First-principles data

Fe (111) [Im-3m] on top of Ti2AlN (0001) [P6_3/mmc] was studied in r2SCAN+rVV10, where its work of separation equals 4.33 J/m², its shortest distance across equals 2.25 Å and its contact potential equals -1.03 eV.

Within r2SCAN+rVV10, Co (100) [Fm-3m] on top of Cs2PtC2 (11-20) [P-3m1] is found to have a shortest distance across of 2.14 Å and an interface dipole of 2.56 eV.

Ti3Pd5 on InGaP2(001) was studied in r2SCAN, where its interface energy equals 0.00 J/m².

a film of La2Sb on Cd2SeTe (110) was studied in r2SCAN, where its interface energy equals -1.73 J/m².

BeSiN2 (010) [Pna2_1] contacted by K (100) [Im-3m] was studied in r2SCAN+rVV10 with HSE06 band edges (remark: this method failed a lab check: a barrier's change between two metals on one substrate), where its electron barrier equals 3.27 eV and its hole barrier equals 3.23 eV.

Within r2SCAN+rVV10, NiS (10-11) [R3m] on top of Ag3Sn (001) [Pmmn] is found to have a work of separation of 1.20 J/m², a shortest distance across of 2.51 Å and a contact potential of 1.08 eV.

monolayer antimonene on Pt(110) was studied in r2SCAN+rVV10 (remark: the sheet didn't stay whole), where its unrelaxed work of separation equals 3.771 J/m², its spacing equals 1.802 Å, its work function of the contact equals 5.442 eV and its change of vacuum level on adding the sheet equals -1.140 eV.

Within r2SCAN+rVV10, P-4m2 AlInP2(112) [zincblende (110)] on P-4m2 InGaAs2(100) [zincblende (110)], fit 4 is found to have a work of separation of 1.69 J/m², a shortest distance across of 2.39 Å and an interface dipole of -0.07 eV.

Nb0.7Ga0.3O2.2 on 4H-SiC was studied in r2SCAN with hybrid band edges (remark: a learned potential made the glass; this method failed a lab check: barrier for electrons), where its electron barrier equals 0.128 eV.

Pm-3m NdHg(110) on P63mc ZnO(11-20) was studied in r2SCAN+rVV10 with HSE06 band edges (remark: this method failed a lab check: a barrier's change between two metals on one substrate; 4f levels left out), where its electron barrier equals -0.30 eV and its hole barrier equals 2.82 eV.

Ba3P2O8 (01-15) [R-3m] on a BaAl2Te4 (100) [P4/nbm] substrate was studied in r2SCAN+rVV10 with HSE06 band edges, where its valence offset (film less substrate) equals -2.95 eV and its conduction offset (film less substrate) equals 2.10 eV.

the InAlN (In fraction 0.125)/AlGaN (Al fraction 0.375) interface grown on GaN(0001) was studied in HSE06 + SOC, where its electron barrier from the first layer into the second equals -0.228 eV, its calculated first layer's gap equals 4.338 eV and its calculated second layer's gap equals 3.881 eV.

Within r2SCAN+rVV10 with HSE06 band edges, I-4 Ni3P(110) on F-43m GaN(110) (remark: this method failed a lab check: a barrier's change between two metals on one substrate) is found to have an electron barrier of 1.09 eV and a hole barrier of 1.92 eV.

R-3m Sr3P2O8(01-12) on Ia-3 Lu2O3(110) was studied in r2SCAN+rVV10 with HSE06 band edges, where its valence offset (film less substrate) equals -1.02 eV and its conduction offset (film less substrate) equals 0.80 eV.

Within a dielectric-dependent hybrid + SOC, the β-(In0.25Ga0.75)2O3/β-(In0.125Ga0.875)2O3 interface grown on β-(In0.25Ga0.75)2O3(001) is found to have an electron barrier from the first layer into the second of 0.068 eV, a calculated first layer's gap of 4.404 eV and a calculated second layer's gap of 4.500 eV.

Ba2ZnSb2 (110) [Ibam] on a La2O3 (0001) [P-3m1] substrate was studied in r2SCAN+rVV10 with HSE06 band edges, where its valence offset (film less substrate) equals 3.28 eV and its conduction offset (film less substrate) equals -1.38 eV.